Simulation summary

With r2SCAN, we obtain for cubic Pd₂AuSb in Fm3̄m, cubic a plasma energy of 6.48 eV, a root mean square (RMS) electron velocity on the Fermi surface of 9.47 ×10⁵ m/s and a ρλ of 11.1 ×10⁻¹⁶ Ω m².
With r2SCAN, we obtain for tetragonal Zr₅Ru₃ in P4/mmm, tetragonal a plasma energy of 3.81 eV, a root mean square (RMS) electron velocity on the Fermi surface of 4.01 ×10⁵ m/s, a ρλ of 14.5 ×10⁻¹⁶ Ω m², an ω_p,min of 1.95 eV, a largest principal plasma frequency of 4.46 eV and a product of bulk resistivity and mean free path (ρ_0λ) along the optimal axis of 10.7 ×10⁻¹⁶ Ω m².
Calculations on Sc4Co in I41/amd with r2SCAN yield a plasma energy of 2.01 eV, a root mean square (RMS) electron velocity on the Fermi surface of 1.82 ×10⁵ m/s, a ρλ of 23.9 ×10⁻¹⁶ Ω m², an ω_p,min of 1.93 eV, a largest principal plasma frequency of 2.04 eV and a product of bulk resistivity and mean free path (ρ_0λ) along the optimal axis of 23.3 ×10⁻¹⁶ Ω m².
With r²SCAN+rVV10, we obtain for monoclinic La₅Se₅S₂ in C2/m, monoclinic a plasma energy of 1.77 eV, a root mean square (RMS) electron velocity on the Fermi surface of 4.67 ×10⁵ m/s, a ρλ of 74.7 ×10⁻¹⁶ Ω m², an ω_p,min of 0.92 eV, a largest principal plasma frequency of 2.59 eV and a product of bulk resistivity and mean free path (ρ_0λ) along the optimal axis of 36.4 ×10⁻¹⁶ Ω m².